Relaxed structures from a DFT study of Co on Ga's site at the threading edge (a-type) dislocation in GaN (P63mc)

They can include metastable forms and reference structures, such as a clean host or a free molecule. Learned potentials proposed many of the starting structures, and made any amorphous part.

The defect in the dipole's cell (CoGa339N340, charge -1, net moment 3 μB), relaxed in r2SCAN:
680
Lattice="27.1075 0 -0.0001 1.6682 27.6389 -0.0003 0 0 10.3674" pbc="T T T"
Ga 9.315 0.666 -0.001
Ga 7.634 3.457 -0.001
Ga 14.934 8.549 -0.001
Ga 10.709 17.38 -0.001
Ga 21.132 22.234 0.022
Co 21.159 19.189 0.253
N 18.025 8.425 1.947
N 21.158 8.378 1.947
N 24.297 8.429 1.946
N 14.929 8.563 1.947
N 27.403 8.573 1.945
N 3.318 8.799 1.936
N 11.913 8.779 1.939
N 6.134 9.197 1.888
N 9.095 9.177 1.892
N 19.625 11.171 1.938
N 22.693 11.17 1.937
N 16.586 11.307 1.94
N 25.739 11.304 1.938
N 1.625 11.537 1.938
N 13.597 11.531 1.939
N 4.56 11.832 1.923
N 10.667 11.819 1.925
N 7.618 11.944 1.919
N 21.158 13.914 1.924
N 18.146 14.033 1.93
N 24.176 14.02 1.928
N 15.177 14.289 1.938
N 27.148 14.282 1.936
N 3.02 14.526 1.934
N 12.202 14.525 1.936
N 6.071 14.662 1.933
N 9.158 14.661 1.934
N 19.68 16.72 1.909
N 22.642 16.698 1.905
N 16.755 17.04 1.932
N 25.566 17.019 1.93
N 1.454 17.246 1.937
N 13.762 17.257 1.939
N 4.513 17.386 1.94
N 7.613 17.435 1.941
N 10.711 17.391 1.941
N 23.894 19.747 1.914
N 18.428 19.774 1.918
N 15.428 19.977 1.937
N 26.888 19.951 1.933
N 2.879 20.087 1.941
N 12.337 20.108 1.944
N 6.03 20.166 1.945
N 9.194 20.174 1.946
N 19.481 0.171 1.965
N 22.837 0.204 1.964
N 16.123 0.259 1.966
N 26.235 0.344 1.962
N 2.537 0.519 1.964
N 12.721 0.451 1.966
N 9.315 0.645 1.97
N 5.941 0.671 1.97
N 17.839 2.918 1.961
N 21.153 2.889 1.96
N 24.484 2.947 1.96
N 14.498 3.034 1.964
N 0.75 3.084 1.962
N 11.096 3.235 1.969
N 4.169 3.273 1.967
N 7.634 3.446 1.982
N 19.527 5.624 1.956
N 22.787 5.63 1.956
N 16.264 5.697 1.959
N 26.068 5.716 1.957
N 12.962 5.85 1.964
N 2.287 5.878 1.962
N 9.559 6.123 1.975
N 5.703 6.151 1.973
N 21.174 19.595 2.042
N 21.128 22.335 1.988
N 17.568 22.536 1.963
N 24.713 22.496 1.961
N 14.189 22.747 1.956
N 28.115 22.697 1.953
N 4.327 22.832 1.954
N 7.613 22.892 1.955
N 10.89 22.864 1.955
N 19.437 25.114 1.97
N 22.844 25.088 1.969
N 26.276 25.247 1.962
N 16.012 25.315 1.964
N 2.573 25.425 1.959
N 12.624 25.508 1.962
N 5.943 25.563 1.961
N 9.281 25.597 1.962
Ga 19.49 2.018 2.59
Ga 22.827 2.048 2.59
Ga 16.148 2.105 2.591
Ga 26.197 2.18 2.591
Ga 12.761 2.295 2.594
Ga 2.494 2.357 2.594
Ga 5.926 2.53 2.597
Ga 9.335 2.505 2.597
Ga 21.157 4.729 2.59
Ga 17.879 4.759 2.591
Ga 24.445 4.786 2.59
Ga 0.661 4.918 2.591
Ga 14.579 4.875 2.591
Ga 4.055 5.111 2.595
Ga 11.204 5.076 2.596
Ga 7.644 5.313 2.635
Ga 16.43 7.536 2.593
Ga 19.577 7.464 2.592
Ga 22.742 7.47 2.591
Ga 25.898 7.553 2.592
Ga 1.9 7.7 2.593
Ga 13.332 7.677 2.594
Ga 4.91 7.913 2.593
Ga 10.32 7.891 2.595
Ga 21.159 10.213 2.59
Ga 18.069 10.262 2.592
Ga 24.253 10.265 2.591
Ga 15.022 10.406 2.592
Ga 27.308 10.414 2.591
Ga 3.195 10.641 2.587
Ga 12.032 10.625 2.589
Ga 6.113 10.987 2.587
Ga 9.114 10.973 2.588
Ga 19.623 12.998 2.586
Ga 22.693 12.995 2.586
Ga 16.593 13.144 2.587
Ga 25.731 13.139 2.586
Ga 1.604 13.383 2.586
Ga 13.618 13.38 2.587
Ga 4.578 13.644 2.589
Ga 10.647 13.635 2.59
Ga 7.615 13.745 2.59
Ga 21.156 15.724 2.573
Ga 24.184 15.842 2.577
Ga 18.137 15.86 2.578
Ga 15.195 16.138 2.584
Ga 27.129 16.128 2.583
Ga 3.018 16.355 2.588
Ga 12.203 16.356 2.589
Ga 6.073 16.482 2.59
Ga 9.153 16.482 2.59
Ga 19.734 18.531 2.56
Ga 22.593 18.501 2.556
Ga 16.868 18.889 2.576
Ga 25.45 18.864 2.574
Ga 1.364 19.082 2.585
Ga 13.849 19.095 2.587
Ga 4.471 19.216 2.587
Ga 10.751 19.222 2.588
Ga 7.613 19.264 2.588
Ga 23.01 21.424 2.564
Ga 19.254 21.473 2.566
Ga 26.477 21.748 2.571
Ga 15.815 21.782 2.574
Ga 2.702 21.91 2.581
Ga 12.508 21.934 2.583
Ga 5.983 21.996 2.585
Ga 9.243 22.005 2.586
Ga 21.137 24.183 2.578
Ga 24.596 24.32 2.58
Ga 17.682 24.365 2.582
Ga 28.017 24.521 2.584
Ga 14.277 24.578 2.585
Ga 4.285 24.665 2.586
Ga 7.617 24.728 2.588
Ga 10.933 24.7 2.588
Ga 22.83 26.94 2.587
Ga 19.457 26.968 2.588
Ga 26.23 27.081 2.589
Ga 16.055 27.155 2.59
Ga 2.533 27.257 2.59
Ga 5.932 27.406 2.59
Ga 9.291 27.444 2.591
Ga 12.653 27.353 2.591
Ga 7.609 8.46 2.719
N 21.158 4.746 4.548
N 17.881 4.775 4.549
N 24.444 4.805 4.548
N 0.656 4.941 4.55
N 16.437 7.531 4.538
N 19.579 7.464 4.539
N 22.741 7.471 4.539
N 25.891 7.55 4.537
N 1.881 7.689 4.532
N 13.349 7.664 4.534
N 4.874 7.886 4.522
N 10.353 7.863 4.525
N 7.607 8.163 4.511
N 18.062 10.246 4.533
N 21.159 10.202 4.532
N 24.259 10.251 4.532
N 15.012 10.384 4.533
N 27.317 10.394 4.531
N 3.204 10.62 4.528
N 12.021 10.602 4.53
N 6.128 10.944 4.505
N 9.098 10.927 4.508
N 19.614 12.976 4.523
N 22.702 12.974 4.523
N 16.571 13.115 4.527
N 25.753 13.112 4.525
N 1.623 13.358 4.529
N 13.598 13.353 4.531
N 4.594 13.62 4.522
N 10.63 13.609 4.524
N 7.614 13.723 4.519
N 21.155 15.689 4.503
N 18.104 15.816 4.511
N 24.215 15.802 4.509
N 15.178 16.111 4.529
N 27.145 16.103 4.527
N 3.031 16.336 4.53
N 12.188 16.335 4.531
N 6.078 16.468 4.53
N 9.147 16.467 4.53
N 19.662 18.445 4.477
N 22.654 18.423 4.473
N 25.455 18.84 4.517
N 16.86 18.863 4.521
N 1.367 19.067 4.533
N 13.844 19.078 4.535
N 4.474 19.21 4.537
N 10.748 19.214 4.538
N 7.614 19.259 4.538
N 15.808 21.792 4.548
N 26.485 21.762 4.545
N 2.704 21.923 4.545
N 12.507 21.943 4.547
N 5.985 22.008 4.546
N 9.244 22.015 4.546
N 28.021 24.555 4.549
N 19.49 2.043 4.555
N 16.146 2.132 4.556
N 22.829 2.075 4.553
N 26.199 2.214 4.553
N 12.757 2.326 4.559
N 2.496 2.392 4.557
N 9.331 2.53 4.568
N 5.928 2.555 4.567
N 14.583 4.893 4.552
N 4.05 5.137 4.559
N 11.207 5.101 4.561
N 7.639 5.324 4.593
N 19.215 21.519 4.557
N 23.062 21.488 4.555
N 21.136 24.195 4.566
N 17.675 24.408 4.554
N 24.601 24.368 4.552
N 14.272 24.607 4.552
N 4.288 24.691 4.55
N 7.618 24.75 4.551
N 10.931 24.722 4.552
N 19.455 26.996 4.56
N 22.83 26.969 4.559
N 26.235 27.121 4.554
N 16.048 27.191 4.557
N 2.538 27.295 4.553
N 5.936 27.436 4.557
N 12.647 27.383 4.558
N 9.29 27.469 4.558
Ga 19.481 0.191 5.182
Ga 22.837 0.228 5.182
Ga 16.122 0.282 5.182
Ga 26.234 0.377 5.182
Ga 12.72 0.479 5.182
Ga 2.537 0.551 5.182
Ga 5.941 0.692 5.183
Ga 9.315 0.666 5.183
Ga 17.84 2.936 5.181
Ga 21.154 2.907 5.181
Ga 24.484 2.971 5.18
Ga 0.749 3.114 5.18
Ga 14.498 3.057 5.181
Ga 4.168 3.306 5.181
Ga 11.095 3.265 5.181
Ga 7.634 3.456 5.183
Ga 19.53 5.633 5.18
Ga 22.786 5.641 5.179
Ga 16.269 5.705 5.179
Ga 26.063 5.728 5.177
Ga 2.279 5.89 5.173
Ga 12.97 5.858 5.174
Ga 9.558 6.146 5.171
Ga 5.704 6.18 5.17
Ga 18.026 8.419 5.182
Ga 21.159 8.377 5.181
Ga 24.296 8.425 5.181
Ga 14.934 8.549 5.183
Ga 27.398 8.561 5.181
Ga 3.308 8.779 5.18
Ga 11.921 8.757 5.182
Ga 6.163 9.141 5.159
Ga 9.063 9.12 5.161
Ga 19.621 11.161 5.182
Ga 22.697 11.16 5.181
Ga 16.576 11.289 5.182
Ga 25.748 11.288 5.181
Ga 1.634 11.518 5.178
Ga 13.588 11.509 5.179
Ga 4.579 11.805 5.175
Ga 10.647 11.791 5.176
Ga 7.617 11.921 5.175
Ga 21.158 13.897 5.178
Ga 18.129 14.01 5.18
Ga 24.192 13.999 5.18
Ga 15.163 14.268 5.178
Ga 27.161 14.263 5.177
Ga 3.034 14.507 5.18
Ga 12.187 14.503 5.18
Ga 6.077 14.648 5.18
Ga 9.151 14.646 5.181
Ga 22.659 16.648 5.178
Ga 19.66 16.664 5.179
Ga 16.75 17.022 5.176
Ga 25.569 17.004 5.174
Ga 1.457 17.229 5.18
Ga 13.758 17.238 5.182
Ga 4.515 17.376 5.182
Ga 7.613 17.428 5.182
Ga 10.707 17.38 5.183
Ga 18.462 19.747 5.18
Ga 23.853 19.723 5.177
Ga 26.863 19.939 5.18
Ga 15.45 19.963 5.181
Ga 2.868 20.086 5.181
Ga 12.347 20.103 5.183
Ga 6.028 20.169 5.182
Ga 9.197 20.175 5.182
Ga 21.129 22.317 5.221
Ga 24.707 22.524 5.172
Ga 17.575 22.56 5.175
Ga 28.104 22.718 5.176
Ga 14.198 22.762 5.178
Ga 4.323 22.85 5.179
Ga 7.614 22.907 5.18
Ga 10.895 22.878 5.18
Ga 19.44 25.128 5.185
Ga 22.841 25.103 5.184
Ga 16.015 25.34 5.181
Ga 26.271 25.277 5.181
Ga 2.57 25.455 5.181
Ga 12.626 25.53 5.181
Ga 5.943 25.586 5.181
Ga 9.282 25.616 5.182
Ga 21.165 19.17 5.266
N 21.167 19.495 7.049
N 19.481 0.17 7.149
N 22.836 0.203 7.148
N 16.123 0.258 7.15
N 26.235 0.345 7.145
N 2.537 0.519 7.147
N 12.721 0.451 7.149
N 17.839 2.917 7.145
N 21.153 2.889 7.144
N 24.484 2.947 7.144
N 14.498 3.034 7.148
N 0.751 3.085 7.145
N 19.527 5.624 7.14
N 22.787 5.631 7.139
N 16.264 5.697 7.142
N 26.068 5.716 7.141
N 12.962 5.85 7.147
N 2.287 5.878 7.145
N 18.025 8.425 7.131
N 21.158 8.379 7.13
N 24.297 8.429 7.13
N 14.929 8.563 7.131
N 27.403 8.573 7.129
N 3.318 8.8 7.12
N 11.913 8.779 7.123
N 6.134 9.197 7.072
N 9.095 9.177 7.075
N 19.626 11.173 7.121
N 22.693 11.171 7.121
N 16.586 11.307 7.124
N 25.739 11.305 7.122
N 1.625 11.538 7.121
N 13.597 11.531 7.123
N 4.56 11.832 7.107
N 10.667 11.819 7.109
N 7.618 11.944 7.103
N 21.158 13.916 7.106
N 18.145 14.035 7.114
N 24.176 14.023 7.112
N 15.177 14.289 7.122
N 27.147 14.283 7.12
N 3.02 14.526 7.118
N 12.202 14.525 7.119
N 6.071 14.662 7.117
N 9.158 14.661 7.117
N 19.679 16.719 7.092
N 22.641 16.701 7.09
N 16.756 17.042 7.117
N 25.563 17.022 7.114
N 1.453 17.246 7.121
N 13.763 17.257 7.123
N 4.512 17.386 7.123
N 7.613 17.434 7.124
N 10.711 17.391 7.125
N 18.421 19.785 7.104
N 23.897 19.761 7.1
N 26.885 19.949 7.119
N 15.429 19.975 7.122
N 2.878 20.087 7.126
N 12.337 20.107 7.128
N 6.03 20.166 7.129
N 9.194 20.174 7.13
N 17.557 22.546 7.137
N 24.728 22.508 7.134
N 14.186 22.747 7.138
N 28.118 22.698 7.135
N 4.328 22.832 7.137
N 7.613 22.892 7.138
N 10.89 22.864 7.139
N 26.279 25.25 7.144
N 16.01 25.317 7.146
N 2.574 25.426 7.142
N 12.623 25.509 7.146
N 5.943 25.563 7.144
N 9.281 25.597 7.146
N 9.315 0.645 7.154
N 5.941 0.671 7.153
N 11.095 3.236 7.152
N 4.169 3.273 7.151
N 7.634 3.447 7.165
N 9.559 6.123 7.159
N 5.703 6.151 7.157
N 21.131 22.318 7.177
N 19.438 25.11 7.156
N 22.844 25.084 7.155
Ga 19.49 2.017 7.775
Ga 22.826 2.048 7.774
Ga 16.149 2.105 7.775
Ga 26.197 2.181 7.775
Ga 12.761 2.295 7.778
Ga 2.494 2.357 7.777
Ga 5.926 2.53 7.781
Ga 9.335 2.505 7.781
Ga 21.157 4.729 7.774
Ga 17.879 4.759 7.775
Ga 24.445 4.786 7.774
Ga 0.661 4.919 7.774
Ga 14.579 4.875 7.775
Ga 4.055 5.111 7.779
Ga 11.204 5.076 7.78
Ga 7.644 5.313 7.819
Ga 16.431 7.536 7.777
Ga 19.577 7.464 7.776
Ga 22.742 7.47 7.775
Ga 25.898 7.553 7.776
Ga 1.9 7.701 7.777
Ga 13.332 7.677 7.778
Ga 4.91 7.913 7.776
Ga 10.32 7.891 7.779
Ga 21.159 10.214 7.774
Ga 18.069 10.262 7.776
Ga 24.253 10.266 7.775
Ga 15.023 10.407 7.776
Ga 27.307 10.415 7.775
Ga 3.194 10.641 7.771
Ga 12.032 10.625 7.772
Ga 6.113 10.987 7.771
Ga 9.114 10.973 7.772
Ga 19.624 12.999 7.771
Ga 22.693 12.997 7.77
Ga 16.594 13.145 7.773
Ga 25.73 13.14 7.772
Ga 1.603 13.384 7.77
Ga 13.618 13.38 7.771
Ga 4.577 13.645 7.773
Ga 10.647 13.635 7.774
Ga 7.615 13.745 7.773
Ga 21.156 15.727 7.766
Ga 24.181 15.846 7.77
Ga 18.138 15.861 7.772
Ga 15.197 16.139 7.77
Ga 27.127 16.13 7.768
Ga 3.017 16.355 7.772
Ga 12.203 16.356 7.774
Ga 6.073 16.482 7.774
Ga 9.153 16.482 7.774
Ga 19.732 18.541 7.753
Ga 22.588 18.518 7.75
Ga 16.87 18.89 7.776
Ga 25.446 18.866 7.774
Ga 1.362 19.081 7.771
Ga 13.849 19.094 7.773
Ga 4.471 19.216 7.772
Ga 10.751 19.222 7.773
Ga 7.613 19.264 7.772
Ga 19.211 21.497 7.754
Ga 23.071 21.461 7.753
Ga 26.486 21.749 7.757
Ga 15.808 21.782 7.759
Ga 2.704 21.91 7.765
Ga 12.506 21.934 7.767
Ga 5.984 21.996 7.769
Ga 9.243 22.005 7.77
Ga 21.138 24.172 7.781
Ga 24.602 24.329 7.769
Ga 17.677 24.371 7.769
Ga 28.019 24.522 7.769
Ga 14.276 24.579 7.77
Ga 4.285 24.665 7.77
Ga 7.617 24.728 7.772
Ga 10.933 24.7 7.771
Ga 22.829 26.939 7.774
Ga 19.458 26.966 7.774
Ga 26.232 27.084 7.773
Ga 16.054 27.157 7.774
Ga 2.534 27.258 7.774
Ga 5.932 27.406 7.774
Ga 9.291 27.444 7.775
Ga 12.653 27.353 7.774
Ga 7.609 8.46 7.902
N 22.595 18.437 9.638
N 19.714 18.455 9.641
N 19.49 2.041 9.739
N 16.147 2.13 9.74
N 22.828 2.074 9.737
N 26.2 2.215 9.736
N 12.757 2.327 9.743
N 2.496 2.392 9.741
N 21.158 4.745 9.732
N 17.881 4.774 9.733
N 24.444 4.805 9.732
N 0.656 4.942 9.733
N 14.583 4.892 9.736
N 4.05 5.137 9.743
N 11.207 5.101 9.745
N 16.437 7.53 9.722
N 19.579 7.463 9.723
N 22.741 7.47 9.722
N 25.891 7.55 9.72
N 1.881 7.69 9.716
N 13.35 7.664 9.718
N 4.874 7.886 9.706
N 10.353 7.864 9.709
N 7.606 8.163 9.695
N 18.062 10.246 9.717
N 21.159 10.201 9.716
N 24.259 10.251 9.716
N 15.013 10.385 9.717
N 27.316 10.395 9.715
N 3.204 10.621 9.711
N 12.022 10.603 9.714
N 6.127 10.944 9.689
N 9.099 10.927 9.691
N 19.614 12.973 9.707
N 22.701 12.972 9.706
N 16.575 13.117 9.711
N 25.749 13.114 9.71
N 1.62 13.36 9.713
N 13.601 13.355 9.715
N 4.593 13.621 9.706
N 10.631 13.61 9.708
N 7.614 13.723 9.703
N 21.154 15.681 9.688
N 18.118 15.82 9.701
N 24.2 15.807 9.698
N 15.185 16.114 9.713
N 27.137 16.107 9.711
N 3.028 16.337 9.714
N 12.192 16.336 9.715
N 6.077 16.468 9.714
N 9.148 16.467 9.714
N 25.423 18.849 9.711
N 16.888 18.87 9.715
N 1.357 19.068 9.718
N 13.854 19.079 9.72
N 4.471 19.21 9.721
N 10.751 19.214 9.722
N 7.614 19.259 9.722
N 23.107 21.525 9.726
N 19.176 21.551 9.728
N 15.802 21.796 9.731
N 26.493 21.767 9.728
N 2.705 21.923 9.729
N 12.506 21.943 9.731
N 5.985 22.007 9.729
N 9.244 22.014 9.73
N 17.669 24.414 9.739
N 24.609 24.376 9.737
N 14.271 24.608 9.736
N 28.023 24.557 9.733
N 4.289 24.691 9.734
N 7.618 24.75 9.735
N 10.931 24.722 9.735
N 19.457 26.99 9.744
N 22.828 26.964 9.743
N 26.237 27.123 9.737
N 16.047 27.193 9.74
N 2.539 27.295 9.737
N 5.936 27.436 9.741
N 12.646 27.383 9.742
N 9.29 27.469 9.742
N 9.331 2.53 9.752
N 5.928 2.555 9.751
N 7.639 5.325 9.777
N 21.137 24.167 9.757
Ga 6.163 9.142 10.343
Ga 9.063 9.12 10.345
Ga 19.683 16.704 10.35
Ga 22.636 16.689 10.347
Ga 23.778 19.732 10.349
Ga 19.481 0.188 10.365
Ga 22.835 0.225 10.365
Ga 16.123 0.279 10.365
Ga 26.235 0.378 10.366
Ga 12.72 0.48 10.366
Ga 2.538 0.551 10.366
Ga 5.941 0.692 10.366
Ga 17.84 2.935 10.365
Ga 21.154 2.906 10.365
Ga 24.483 2.97 10.364
Ga 0.749 3.114 10.364
Ga 14.499 3.056 10.364
Ga 4.168 3.306 10.364
Ga 11.095 3.265 10.365
Ga 19.53 5.632 10.364
Ga 22.786 5.641 10.363
Ga 16.269 5.704 10.362
Ga 26.063 5.728 10.361
Ga 2.279 5.89 10.356
Ga 12.97 5.858 10.358
Ga 9.558 6.146 10.355
Ga 5.704 6.18 10.354
Ga 18.026 8.419 10.366
Ga 21.159 8.376 10.365
Ga 24.296 8.425 10.365
Ga 27.398 8.562 10.365
Ga 3.308 8.78 10.363
Ga 11.922 8.757 10.365
Ga 19.622 11.161 10.365
Ga 22.697 11.16 10.365
Ga 16.578 11.291 10.365
Ga 25.747 11.291 10.364
Ga 1.633 11.519 10.362
Ga 13.589 11.511 10.363
Ga 4.578 11.806 10.359
Ga 10.648 11.792 10.36
Ga 7.617 11.921 10.358
Ga 21.158 13.899 10.361
Ga 18.135 14.016 10.363
Ga 24.185 14.006 10.362
Ga 15.167 14.271 10.361
Ga 27.157 14.266 10.36
Ga 3.032 14.507 10.363
Ga 12.189 14.504 10.364
Ga 6.076 14.648 10.364
Ga 9.152 14.646 10.364
Ga 16.765 17.027 10.357
Ga 25.554 17.01 10.355
Ga 1.451 17.23 10.364
Ga 13.764 17.239 10.365
Ga 4.513 17.376 10.366
Ga 7.613 17.428 10.366
Ga 18.533 19.754 10.351
Ga 26.844 19.94 10.362
Ga 15.467 19.964 10.364
Ga 2.862 20.085 10.364
Ga 12.352 20.103 10.366
Ga 6.026 20.168 10.365
Ga 9.198 20.174 10.366
Ga 24.716 22.528 10.363
Ga 17.568 22.562 10.363
Ga 28.107 22.718 10.361
Ga 4.324 22.85 10.363
Ga 14.197 22.762 10.362
Ga 7.614 22.906 10.364
Ga 10.895 22.877 10.364
Ga 19.446 25.115 10.366
Ga 22.836 25.09 10.365
Ga 16.014 25.342 10.366
Ga 26.273 25.28 10.366
Ga 2.571 25.455 10.365
Ga 12.626 25.53 10.365
Ga 5.943 25.586 10.365
Ga 9.282 25.616 10.365
